{"compound": "orthorhombic Ga₂AlP₂As", "space_group": "Imm2, #44", "method": "LDA", "theoretical direct band gap [eV]": 1.567}
{"compound": "orthorhombic Sc₃NiCu₂", "space_group": "Cmmm, #65", "system": "+3% biaxial strain in the (001) plane", "method": "HSE06", "V/N [Å^3/atom]": 17.5}
{"compound": "alpha-cristobalite GeO₂", "method": "r²SCAN", "lattice parameter a [Å]": 4.983, "c-axis length [Å]": 7.114, "crystal density [g cm⁻³]": 3.935, "measured": "a = 4.99, c = 7.06 Å (α-cristobalite type); GeO2 (phase not stated): density 4.228 g/cm³ (298 K)"}
{"compound": "orthorhombic Zr₄CN", "space_group": "Cmmm, #65", "method": "PBEsol", "V/N [Å^3/atom]": 16.2}
{"compound": "rhombohedral Li₄NCl", "space_group": "R3̄m, #166", "system": "+1% biaxial strain in the (0001) plane", "method": "LDA", "strain energy per atom [meV/atom]": 0.816, "average in-plane normal stress (+ tensile, − compressive) [GPa]": 1.229}
{"compound": "trigonal Hg₅MnSe₂Te₄", "space_group": "P3m1, #156", "method": "LDA", "remark": "not the ground state", "net magnetization [μB per atom]": 0.41}
{"compound": "CdPbTe2", "space_group": "R3m", "method": "PBEsol", "V/N [Å^3/atom]": 39.3}
{"compound": "tetragonal Cs₂K₂Mg₄SbAs₃", "space_group": "I4mm, #107", "system": "-0.75% biaxial strain in the (001) plane", "method": "r²SCAN", "theoretical direct band gap [eV]": 1.502}
{"compound": "CdGaAsS", "space_group": "R3m", "system": "+2% biaxial strain in the (0001) plane, other dimensions held", "method": "HSE12", "theoretical electronic band gap [eV]": 1.46}
{"compound": "rhombohedral CuGeSbTe", "space_group": "R3m, #160", "system": "+1.2% shear strain between [0001] and [11-20]", "method": "HISS", "average DOS within approximately ±0.2 eV of the Fermi level [states/eV per atom]": 0.061, "strain energy per atom [meV/atom]": 0.328, "shear stress τ [GPa]": 0.326}
{"compound": "tetragonal MgLiAgTiSe₄", "space_group": "I4̄, #82", "method": "PBEsol", "mean electronic dielectric constant ε_∞": 7.194, "polarization-averaged long-wavelength refractive index": 2.682}
{"compound": "tetragonal CoPtNi₂N", "space_group": "P4/mmm, #123", "method": "r2SCAN-L", "remark": "not the ground state; doubtful: it includes the strain energy of another functional's geometry", "formation energy from the elements [eV/atom]": -0.01}